{"compound": "dissociation of adsorbed SiI2N(CH3)2 into adsorbed N(CH3)2 and SiI2 on the (110) surface of tetragonal MoSi2, Mo/Si-terminated", "method": "optB88-vdW//rev-vdW-DF2", "remark": "not checked against measurements; an adsorbate has partly split", "Δ_rE for separately adsorbed species [eV]": 0.45}
{"compound": "conversion of surface-bound WF6 and SiH3 into surface-bound WF5 and SiH3F on W(110)", "method": "rev-vdW-DF2", "remark": "this method puts whole depositions too far uphill; an adsorbed state has a lower form, perhaps behind a barrier", "Δ_rE for separately adsorbed species [eV]": -2.30}
{"compound": "Si-rich hydrogenated amorphous silicon nitride (a-SiN:H, 13 at.% H, Si52N56H16 supercell)", "system": "reaction Si-H + H2 → Si-H + H2 of one molecule with one Si-H bond, min. found across such bonds", "method": "r²SCAN+rVV10", "remark": "this method missed its lab check on reaction energies; the glass is a bond-switching model; an exchange, so it measures only a rearrangement of the glass", "net reaction energy (zero at infinitely separated molecule and glass, byproduct evolved as free gas, exothermic negative) [eV]": 0.00}
{"compound": "α-cristobalite SiO2(101) with 4.9 single silanols per nm²", "system": "reaction O-H* + BCl3 + NMe3 → O-BCl2* + NMe3·HCl (first ligand exchange), 1.63 nm² cell", "method": "r²SCAN+rVV10", "remark": "not checked against measurements; other bonds change too", "overall reaction energy ΔE (isolated reactants → isolated products) [eV]": -1.41, "ΔE_rxn from separated reactants to products still adsorbed on the surface [eV]": -2.66, "desorption energy E_des of the gaseous product [eV]": 1.25}
{"compound": "Ta(CH3)(NH3)Cl2* dissociation to Ta(CH3)(NH2)Cl2* + H* over ε-TaN(10-11) with N termination", "method": "r²SCAN+rVV10//rev-vdW-DF2", "remark": "this method puts whole depositions too far uphill", "Δ_rE for separately adsorbed species [eV]": -1.34}
{"compound": "reaction Ru(acac)2(CO)2* + H* → Ru(acac)(CO)2* + Hacac* on Ru(10-11)", "system": "Hacac: acetylacetone (enol), acac: acetylacetonate", "method": "RPBE//rev-vdW-DF2", "remark": "this method puts whole depositions too far uphill", "Δ_rE for separately adsorbed species [eV]": -0.89}
{"compound": "reaction Ir(hfac)(CO)2* → Ir(hfac)(CO)* + CO* on Ir(100)", "system": "hfac: hexafluoroacetylacetonate", "method": "RPBE//rev-vdW-DF2", "remark": "this method puts whole depositions too far uphill; a bond is so stretched that an adsorbate may be little more than its pieces", "Δ_rE for separately adsorbed species [eV]": -0.80}
{"compound": "AlH(CH3)F(ads) → AlH(CH3)(ads) + F(ads) on RuAl(110) with mixed Al/Ru termination", "method": "optB88-vdW//rev-vdW-DF2", "remark": "this method puts whole depositions too far uphill", "Δ_rE for separately adsorbed species [eV]": 0.52}